We ran PBEsol at r2SCAN's lattice on a defect pair of substitutional N on the O site and substitutional Si on the Al site in rhombohedral LAO (charge +4, C1 symmetry, local vibrational mode: the 3rd highest of 5 found about its light atoms, shared by the defect's N and Si) (remark: its lab check passed, but had no case like this) and found that its harmonic vibrational wavenumber is 985 cm-1.
When the band of the O-H stretch of OH bonded to Ge (one mode per cell) at the reacting site before the step Ge-O-H* + Hf(NMe2)4 → Ge-O-Hf(NMe2)3* + HNMe2 (earlier: GeCl4 binds at O-H and loses Cl as HCl, then H2O replaces the grafted group's Cl with OH, releasing HCl (three times)) on (101) surface of α-cristobalite SiO2 with 4.9 Q³ silanols/nm² (supercell cross-section 1.6 nm²) is calculated with rev-vdW-DF2 (remark: such values missed their lab check in r2SCAN+rVV10), the ω_harm is 3675 cm-1.
We ran rev-vdW-DF2 on the band of the symmetric N-C stretch of CH2 bonded to C and N (mixed with the antisymmetric Hf-N stretch of N bonded to two C and Hf; skeletal bend at N bonded to two C and Hf; the lower in wavenumber of 2 such; one mode per cell) at the reacting site after the step Si-H* + Hf(NEt2)4 → Si-Hf(NEt2)3* + HNEt2 on Si(100)-(2×1) with the dangling bond of each dimer atom saturated by H (supercell cross-section 1.2 nm²) (remark: the product may have lower forms) and found that its ω_harm is 552 cm-1.
We ran GGA-PBEsol on the band of the antisymmetric N-H stretch of weakly hydrogen-bonded NH2 bonded to Si (3 modes per cell) at the reacting site before the step N-H* + SiPh(OMe)3 → N-SiPh(OMe)2* + MeOH on β-Si3N4(0001) with 6.0 NH2 and 6.0 NH per nm² (1.5 nm² cell) (remark: such values missed their lab check in r2SCAN+rVV10) and found that its harmonic band position averaged over modes with intensities as weights is 3509 cm-1.